Computed values

Sn$_{2}$GeSi (R3m), (11$\bar{2}$0)-oriented surface, 8.7 Å film, hydrogen-capped
functional: DFT-PBEsol
electron affinity: 3.73 eV

TaV$_{3}$O$_{8}$ (C2/m)
functional: DFT-r2SCAN
remark: doubtful: it includes the strain energy of another functional's geometry
energy of formation: -2.79 eV/atom

Mg2Br3Cl, sheet
functional: HSE06@PBE
calculated band gap: 4.76 eV

Al$_{3}$PAs$_{2}$ (P3m1)
functional: DFT-r2SCAN
elastic constant C13: 39.76 GPa
elastic constant C33: 162.1 GPa
elastic constant C44: 41.54 GPa
Poisson's ratio (Hill average): 0.255
Vickers hardness (empirical estimate): 7.113 GPa
longitudinal speed of sound in a polycrystal: 6.609 km/s

MnSnGe (P4/nmm), (100)-oriented surface, 6.5 Å film
functional: WC
remark: not the ground state
work function: 4.40 eV

orthorhombic perovskite calcium hafnium oxide
functional: SevenNet-l3i5+D3(BJ) (machine-learned potential)
energy of formation: -3.50 eV/atom
experiment: formation enthalpy = -433 kcal/mol (298 K)

PbBi (P21/m), (010) surface, 4.5 Å film
functional: DFT-PBEsol
density of states within about 0.2 eV of the Fermi level: 0.411 states/eV per atom

MgZnS2 (R3m), (11-20) surface, 7.8 Å film
functional: HSE06@PBE
calculated smallest direct gap: 3.993 eV

InGa$_{3}$As$_{4}$ (Amm2)
functional: DFT-r2SCAN
volume: 24.2 Å³/atom

Sb$_{4}$SeTe$_{5}$ (Cm), 2D slab, 2 layers
functional: PBE0@PBE
calculated band gap: 1.01 eV

MnSnO3 (R3c)
functional: PW91
remark: doubtful
density of states within about 0.4 eV of the Fermi level: 0.092 states/eV per atom

ZrTiO4 (C2/m), (110) surface, 11.0 Å film
functional: DFT-r2SCAN
mean distance to the nearest neighbour: 1.881 Å
distance between the film's outermost nuclei: 10.10 Å
shortest distance between two atoms: 1.746 Å

elemental silicon
functional: DFT-PBEsol
highest zone-centre vibration of the computed cell: 508.9 cm⁻¹

InGa$_{2}$NAs$_{2}$ (P3m1), neutral antisite In on the Ga sublattice (next to 4 As), 24-atom cell, from the pure elements
functional: MACE-MPA-0 (machine-learned potential)
defect formation energy: 0.64 eV

Al$_{2}$PSb (P3m1), (11$\bar{2}$0)-oriented surface, 8.2 Å film
functional: revPBE
calculated smallest direct gap: 1.289 eV

RuCuAl4 (P4/mmm), Zn substituting for Al, 6.25% Zn
functional: DFT-r2SCAN
lattice constant a: 4.276 Å
lattice constant c: 5.395 Å
mean distance from the doped site to its 10 nearest neighbours: 2.755 Å
change in volume per atom: -0.035 %

Cu3Au-type Ni$_{3}$Pt, (111)-oriented surface, 4.2 Å film
functional: DFT-PBE
remark: doubtful: it includes the strain energy of another functional's geometry
surface energy: 1.74 J/m2

ZnInAlO$_{4}$ (R3m), neutral Al monovacancy, 49-atom cell, from the pure elements
functional: PET-OMat-S (machine-learned potential)
defect formation energy: 10.40 eV

Zr2Ti2VN5 (Immm), (010) surface, 8.8 Å film
functional: DFT-PBE
remark: not the ground state
surface energy: 1.24 J/m2

hafnium(IV) oxide, (101)-oriented slab, about 9 Å thick, with Se for the outermost O
functional: PW91
electron affinity: 4.47 eV

layered LiMoO2 (R-3m)
functional: DFT-PBEsol
volume: 8.8 Å³/atom

AgCu (P3m1), (11-20) surface, 5.5 Å film
functional: EAM (force field)
surface energy: 1.11 J/m2

MoRu (P$\bar{6}$m2), (11$\bar{2}$0)-oriented surface, 8.3 Å film
functional: PET-MAD-S 1.6 (machine-learned potential)
surface energy: 2.84 J/m2

Mo$_{2}$SeTe$_{3}$ (P3m1), substitutional Br impurity at the Se site, 1 in 4
functional: SevenNet-l3i5+D3(BJ) (machine-learned potential)
substitution energy: 0.29 eV

γ-tin difluoride, (001)-oriented surface, 10.2 Å film
functional: PET-MAD-S 1.6 (machine-learned potential)
surface energy: 0.18 J/m2

Li$_{3}$AuH$_{4}$O$_{4}$ (Cm), 2D slab, 1 layer
functional: rSCAN
remark: doubtful
ionization energy: 4.02 eV

Co4C (Pm-3m)
functional: DFT-PBE
density of states within about 0.4 eV of the Fermi level: 1.329 states/eV per atom
spin polarisation near the Fermi level: -56.17 %
largest spin moment on one atom: 2.026 μB

Ge7C (C2/m), neutral C interstitial, 32-atom cell, C-rich
functional: DFT-PBE
remark: doubtful: it includes the strain energy of another functional's geometry
defect formation energy: 2.94 eV

zinc-blende GaN (F-43m), C substituting for N, 1 in 16
functional: PBE+D3(BJ)
calculated widest gap near the Fermi level: 1.499 eV
calculated gap between filled and empty levels: 0.000 eV
experiment: undoped GaN (cubic, F-43m): band gap = 3.23 eV (300 K)

Ru$_{2}$CoNi (Pmmm), substitutional Fe impurity at the Ru site, 25% Fe
functional: DFT-r2SCAN
density of states within about 0.4 eV of the Fermi level: 1.056 states/eV per atom
spin polarisation near the Fermi level: -1.31 %
net spin moment of the cell: 9.656 μB
largest spin moment on one atom: 3.148 μB

B2 TiCo (Pm$\bar{3}$m), (110)-oriented surface, 8.4 Å film
functional: SevenNet-l3i5 (machine-learned potential)
surface energy: 1.44 J/m2

TaSn$_{3}$Se$_{8}$, substitutional Sb impurity at the Sn site (site 1 of 2) in a sheet, 1 in 6
functional: DFT-PBEsol
work function: 5.48 eV